Computed values

When the band of the antisymmetric deformation of SiH3 bonded to Si (2 modes per cell) at the reacting site after the step SiH3CH3(g) → SiH3* + CH3* (at two bonded surface atoms (bare Si and bare Si)) on otherwise H-covered Si(110) (1.3 nm² cell) is calculated with PBEsol (remark: not checked against measurements; the product may have lower forms), the out-of-plane IR intensity per cell is 3.4 km/mol.
When a single Sn adatom on the Pt(100) surface is calculated with r2SCAN+rVV10 (remark: this method missed its lab check on metal adatoms), the adatom adsorption energy E<sub>ads</sub> (gas-phase atom as zero, negative if bound) is -6.170 eV.
When a P interstitial defect (P<sub>i</sub>) in Zn<sub>4</sub>SeS<sub>3</sub> in #215 (ordered alloy) is calculated with G0W0@r2SCAN + r2SCAN relaxation energies (remark: a lower state may be missing; the host's gap may be too narrow; not converged with the cell's size; not checked against measurements), the charge-state transition level (1+/0) referenced to the VBM is 1.35 eV and the charge-state transition level (0/1−) referenced to the VBM is 2.37 eV.
When WC in #187 (WC-type phase, hydrostatically compressed to 4 GPa, then sheared along [1-100] on (0001), other stresses kept at their preload values, stress and strain measured from the preloaded state) is calculated with r2SCAN, the change in volume when sheared to 1.4% strain is 0.0 %, the change in volume when sheared to 3.5% strain is 0.1 %, the change in volume when sheared to 7% strain is 0.4 %, the change in volume when sheared to 10.5% strain is 0.8 %, the change in volume when sheared to 12.2% strain is 1.1 % and the change in volume when sheared to 14% strain is 1.4 %.
When the rupture of the Si–H bond on acid (H<sub>3</sub>O⁺) hydrolysis of Si(OH)<sub>3</sub>-H in water (microsolvated by 3 extra waters, 1 mol/L etchant, associative route) is calculated with LC-ωPBE-D3(BJ)/SMD//B3LYP-D4 (remark: this method missed its lab check; a structure keeps a stray imaginary mode; probably too high, as the hydronium must stay beside the bond), the product-complex free energy at 25 °C, referenced to the free reactants is -35.0 kJ mol⁻¹.
We ran r2SCAN on HSE06 geometries on a Mn-for-Ga substitution adjacent to an As-for-N substitution (Mn<sub>Ga</sub>–As<sub>N</sub>) in GaN (charge -1, spin 5/2, about C3v symmetry, nucleus: Ga with 4 N at 1.95 to 1.96 Å, 4.64 Å from the atom with the most spin) (remark: the isotropic part lacks core polarization; in a test radical the isotropic part was over 25% off the all-electron value) and found that its A<sub>iso</sub>(⁶⁹Ga) is 24.9 MHz and its b(⁶⁹Ga) (axial hf term, A∥ = a + 2b) is 1.06 MHz.
We ran r2SCAN on an O atom (bonded to 4 In; 3.07 Å from the defect) at an O vacancy (charge +2; the missing O was bonded to 4 In; nearest metals In at 2.1 Å, In at 2.1 Å, In at 2.6 Å, In at 3.0 Å and In at 3.5 Å) in am-In<sub>2</sub>O<sub>3</sub> (remark: such values missed their lab check; a learned potential made the glass) and found that its C_Q (e²qQ/h) of ¹⁷O is 1.91 MHz and its EFG asymmetry parameter η is 0.38.
We ran r2SCAN ΔSCF on r2SCAN+rVV10 geometries on a P atom (bonded to 3 Cl, and to 2 Si of the surface) of intact adsorbed PCl3 on clean (010) face of orthorhombic NiSi (Pnma, shortest axis b) (at a coverage of 0.89/nm²) (remark: its lab check passed, but had no case like this; the thin slab distorts; the surface is metastable, as it has a lower form; at best metastable, as a reacted form is lower) and found that its P 2p3/2 core-level binding energy (CLBE, Fermi-level reference, aligned to one measured peak) is 130.97 eV.
We ran harmonic transition-state theory on r2SCAN+rVV10//rev-vdW-DF2 on the reaction Al(N(CH3)2)2(Cp)* → Al(N(CH3)2)2* + (Cp)* on Al/Cu-terminated θ-CuAl2(101) (remark: the same calculation in rev-vdW-DF2 missed its lab check on barriers; the saddle has no imaginary mode on a rigid slab) and found that its lg(k<sub>rev</sub>/s⁻¹) at 300 °C, site-normalised, unit coverages is 9.1 and its log10 of the reactive uptake coefficient per gas-surface collision at T = 300 °C is 0.0.
We ran r2SCAN+rVV10 on the band of the antisymmetric deformation of CH3 bonded to N (11 modes per cell) at the reacting site after the step Mg-O-H* + Hf(NMe2)4 → Mg-O-Hf(NMe2)3* + HNMe2 (earlier: MgCp2 binds at O-H and loses Cp as CpH, then H2O replaces the grafted group's Cp with OH, releasing CpH) on alpha-cristobalite SiO<sub>2</sub> (101) surface carrying 4.9 × 10¹⁴ single silanols/cm² (computational cell 1.6 nm² in area) (remark: such values missed their lab check in r2SCAN+rVV10; the product may have lower forms) and found that its ω<sub>harm</sub> (lowest mode of the band) is 1447 cm^-1, its harmonic wave number of the uppermost mode in the band is 1510 cm^-1, its harmonic wavenumber for polarization perpendicular to the surface is 1487 cm^-1 and its ω<sub>harm</sub> (E ∥ surface) is 1481 cm^-1.
We ran r2SCAN on Cl-decorated O vacancy near the interface of amorphous Al<sub>2</sub>O<sub>3</sub> on amorphous SiO<sub>2</sub> (a-Al<sub>2</sub>O<sub>3</sub> side of interface 1, d = 0.6 Å) (remark: one site in one model; not checked against measurements) and found that its energy of reaction for passivation, atoms referenced to Cl<sub>2</sub> molecules, Fermi energy at midgap of a-Al<sub>2</sub>O<sub>3</sub> (negative = exothermic) is -2.08 eV and its passivation reaction energy with HCl as source and 1/2 H<sub>2</sub> as by-product, E<sub>F</sub> at mid-gap of amorphous Al<sub>2</sub>O<sub>3</sub> (negative if exothermic) is -1.12 eV.
When self-trapped holes (a peroxide at charge +2) in amorphous Ga-Zn oxide (Ga:Zn = 1:5) is calculated with HISS (remark: a learned potential made the glass; not checked against measurements, and a related check on crystals missed), the inter-site SD of the +2/0 charge transition level (CTL) for sites at the top of the VB is 0.24 eV and the standard deviation among valence-band-edge sites of the +2/0 charge-state transition level referenced to the valence band maximum is 0.26 eV.